Simulation summary

r2SCAN predicts that Gd3Ir in Pnma has a n(Gd 5d) per atom summed over filled states of 2.1, a gadolinium 5d band centre (filled states only, Fermi level at zero) of -1.82 eV, a n(Gd 4f) per atom summed over filled states of 7.0, a gadolinium 4f band centre (filled states only, Fermi level at zero) of -5.46 eV, a n(Ir 5d) per atom summed over filled states of 8.0 and an iridium 5d band centre (filled states only, Fermi level at zero) of -2.81 eV.
r2SCAN+U predicts that K2Cu3PdF12 in C2 has a n(F 2p) per atom summed over filled states of 5.7 and an occupied F 2p band center relative to the valence band maximum of -2.90 eV.
r2SCAN+rVV10 predicts that C8H16Cl6O5Re2 in P-1 has a n(Re 5d) per atom summed over filled states of 4.4, an occupied Re 5d band center relative to the valence band maximum of -5.20 eV, a n(H 1s) per atom summed over filled states of 0.7, an occupied H 1s band center relative to the valence band maximum of -5.15 eV, a n(C 2p) per atom summed over filled states of 2.9 and an occupied C 2p band center relative to the valence band maximum of -4.76 eV.
r2SCAN predicts that HfZrMnRh in P4mm has a n(Hf 5d) per atom summed over filled states of 3.0, a hafnium 5d band centre (filled states only, Fermi level at zero) of -2.54 eV, a n(Zr 4d) per atom summed over filled states of 3.0, a zirconium 4d band centre (filled states only, Fermi level at zero) of -2.43 eV, a n(Mn 3d) per atom summed over filled states of 6.0 and a manganese 3d band centre (filled states only, Fermi level at zero) of -1.31 eV.
r2SCAN gives Y2NiPt in Pmn21 a n(Y 4d) per atom summed over filled states of 2.0, an yttrium 4d band centre (filled states only, Fermi level at zero) of -2.34 eV, a n(Ni 3d) per atom summed over filled states of 8.9, a nickel 3d band centre (filled states only, Fermi level at zero) of -1.53 eV, a n(Pt 5d) per atom summed over filled states of 9.0 and a platinum 5d band centre (filled states only, Fermi level at zero) of -3.77 eV.
r2SCAN+rVV10 gives Ge(NH2)2F2 in C2/m a n(H 1s) per atom summed over filled states of 0.4, an occupied H 1s band center relative to the valence band maximum of -6.13 eV, a n(F 2p) per atom summed over filled states of 5.6 and an occupied F 2p band center relative to the valence band maximum of -3.28 eV.
r2SCAN+U+rVV10 predicts that KIn2TiBr6 in P-1 has a n(K 3p) per atom summed over filled states of 6.0, an occupied K 3p band center relative to the valence band maximum of -13.40 eV, a n(In 5s) per atom summed over filled states of 1.9, an occupied In 5s band center relative to the valence band maximum of -2.67 eV, a n(In 5p) per atom summed over filled states of 0.8 and a n(Ti 3d) per atom summed over filled states of 2.4.
r2SCAN predicts that TiV5Sn2 in P-4m2 has a n(Sn 5p) per atom summed over filled states of 3.3 and a tin 5p band centre (filled states only, Fermi level at zero) of -3.39 eV.
r2SCAN gives Ca2CuSn in P4/mmm a n(Cu 3d) per atom summed over filled states of 9.9, a copper 3d band centre (filled states only, Fermi level at zero) of -2.73 eV, a n(Sn 5s) per atom summed over filled states of 1.7, a tin 5s band centre (filled states only, Fermi level at zero) of -7.07 eV, a n(Sn 5p) per atom summed over filled states of 3.5 and a tin 5p band centre (filled states only, Fermi level at zero) of -1.93 eV.
r2SCAN gives Ti3CuGa2 in P4/mmm a n(Ga 4p) per atom summed over filled states of 2.4 and a gallium 4p band centre (filled states only, Fermi level at zero) of -3.28 eV.
r2SCAN+rVV10 gives ordered Mg0.5Cd0.5Se in Cm a n(Cd 4d) per atom summed over filled states of 10, an occupied Cd 4d band center relative to the valence band maximum of -7.53 eV, a n(Se 4p) per atom summed over filled states of 5.3 and an occupied Se 4p band center relative to the valence band maximum of -1.71 eV.
r2SCAN+U gives Ba9Ca3La4Fe8O30 in P1 a n(Ba 5p) per atom summed over filled states of 5.9, an occupied Ba 5p band center relative to the valence band maximum of -11.27 eV, a n(La 5d) per atom summed over filled states of 1.3, an occupied La 5d band center relative to the valence band maximum of -2.80 eV, a n(La 4f) per atom summed over filled states of 0.2 and an occupied La 4f band center relative to the valence band maximum of -1.85 eV.
r2SCAN predicts that Ba2In4Ga3Bi in P-4m2 has a n(Ga 4s) per atom summed over filled states of 1.2, a gallium 4s band centre (filled states only, Fermi level at zero) of -6.24 eV, a n(Ga 4p) per atom summed over filled states of 2.3, a gallium 4p band centre (filled states only, Fermi level at zero) of -2.84 eV, a n(Bi 6s) per atom summed over filled states of 1.7 and a bismuth 6s band centre (filled states only, Fermi level at zero) of -11.18 eV.
r2SCAN gives SrMg8Ga4 in I4/mmm a n(Ga 4s) per atom summed over filled states of 1.5, a gallium 4s band centre (filled states only, Fermi level at zero) of -6.21 eV, a n(Ga 4p) per atom summed over filled states of 3.3 and a gallium 4p band centre (filled states only, Fermi level at zero) of -2.77 eV.
r2SCAN gives Li2ReO3 in R-3c a n(Re 5d) per atom summed over filled states of 4.7, an occupied Re 5d band center relative to the valence band maximum of -3.75 eV, a n(O 2p) per atom summed over filled states of 5.1 and an occupied O 2p band center relative to the valence band maximum of -4.98 eV.
r2SCAN+rVV10 gives CsGe2Cl5 in I4/mcm a n(Cs 5p) per atom summed over filled states of 6.0, an occupied Cs 5p band center relative to the valence band maximum of -6.36 eV, a n(Ge 4s) per atom summed over filled states of 1.9, an occupied Ge 4s band center relative to the valence band maximum of -5.20 eV, a n(Ge 4p) per atom summed over filled states of 1.6 and a n(Cl 3p) per atom summed over filled states of 5.4.
r2SCAN predicts that Ti6C2ON3 in C2/m has a n(Ti 3d) per atom summed over filled states of 2.6, a titanium 3d band centre (filled states only, Fermi level at zero) of -3.86 eV, a n(C 2p) per atom summed over filled states of 3.4, a carbon 2p band centre (filled states only, Fermi level at zero) of -3.98 eV, a n(O 2p) per atom summed over filled states of 5.0 and an oxygen 2p band centre (filled states only, Fermi level at zero) of -6.51 eV.
r2SCAN+rVV10 gives CrV2Te2Se4 in Pc a n(Te 5p) per atom summed over filled states of 4.2, a tellurium 5p band centre (filled states only, Fermi level at zero) of -3.01 eV, a n(Se 4p) per atom summed over filled states of 4.4 and a selenium 4p band centre (filled states only, Fermi level at zero) of -2.95 eV.
r2SCAN predicts that La5Ru2Au in I4/mcm has a n(Au 5d) per atom summed over filled states of 9.6 and a gold 5d band centre (filled states only, Fermi level at zero) of -4.72 eV.
r2SCAN gives rock-salt NpAs a n(Np 6d) per atom summed over filled states of 2.2, a n(Np 5f) per atom summed over filled states of 4.1, a neptunium 5f band centre (filled states only, Fermi level at zero) of -0.94 eV, a n(As 4s) per atom summed over filled states of 1.4, an arsenic 4s band centre (filled states only, Fermi level at zero) of -10.50 eV and a n(As 4p) per atom summed over filled states of 3.6.
r2SCAN gives Mg8Cu2In in C2/m a n(Cu 3d) per atom summed over filled states of 9.9, a copper 3d band centre (filled states only, Fermi level at zero) of -3.43 eV, a n(In 5s) per atom summed over filled states of 1.7, an indium 5s band centre (filled states only, Fermi level at zero) of -5.69 eV, a n(In 5p) per atom summed over filled states of 3.7 and an indium 5p band centre (filled states only, Fermi level at zero) of -2.44 eV.
r2SCAN predicts that Sc4NiRu in P4/mmm has a n(Sc 3d) per atom summed over filled states of 1.8, a scandium 3d band centre (filled states only, Fermi level at zero) of -1.77 eV, a n(Ni 3d) per atom summed over filled states of 8.9, a nickel 3d band centre (filled states only, Fermi level at zero) of -2.24 eV, a n(Ru 4d) per atom summed over filled states of 7.5 and a ruthenium 4d band centre (filled states only, Fermi level at zero) of -2.31 eV.
r2SCAN gives RbTaWO6 in Ima2 a n(O 2p) per atom summed over filled states of 4.9 and an occupied O 2p band center relative to the valence band maximum of -2.22 eV.
r2SCAN predicts that SrIr2PdGa4 in R-3m has a n(Ga 4p) per atom summed over filled states of 2.2 and a gallium 4p band centre (filled states only, Fermi level at zero) of -3.71 eV.